DFT results

## unpassivated Ta(110) surface, reaction W(CO)5* → W(CO)4* + CO* (further dissociation; following W(CO)6 → W(CO)5* + CO*; the grafted W is bonded to four Ta of the surface), in-plane supercell area 1.23 nm²
r2SCAN+rVV10 results
remark: the starting surface has a lower form
Bader charge on the reacting W atom in the transition state: 1.13 e
Bader charge on the reacting C atom in the transition state: -0.44 e